| Formula | Symmetry | Functional | Remark | Result |
|---|---|---|---|---|
| KAsS2 | P-3m1 | PET-OMat-S+D3(BJ) (machine-learned potential) | - | second-order elastic constant C44 29.73 GPa; VRH Poisson's ratio 0.258; longitudinal sound speed in the polycrystalline material 5.196 km s⁻¹; vt (polycrystal) 2.966 km s⁻¹; θD^el 346.7 K |
| La2FeSn | R3m | PET-OMat-S (machine-learned potential) | not the ground state | second-order elastic constant C44 20.66 GPa; VRH Poisson's ratio 0.262; longitudinal sound speed in the polycrystalline material 2.997 km s⁻¹; vt (polycrystal) 1.702 km s⁻¹; θD^el 187.1 K |
| Ti2HfCN2 | I4/mmm | PET-OMAD-S (machine-learned potential) | - | second-order elastic constant C44 135.3 GPa; VRH Poisson's ratio 0.232; longitudinal sound speed in the polycrystalline material 7.554 km s⁻¹; vt (polycrystal) 4.463 km s⁻¹; θD^el 675.4 K |
| In3GaAl3As7 | R3m | PET-MAD-S 1.6 (machine-learned potential) | - | second-order elastic constant C44 28.76 GPa; VRH Poisson's ratio 0.277; calculated Vickers hardness (empirical relation) 4.897 GPa; longitudinal sound speed in the polycrystalline material 4.682 km s⁻¹; vt (polycrystal) 2.600 km s⁻¹; θD^el 294.0 K |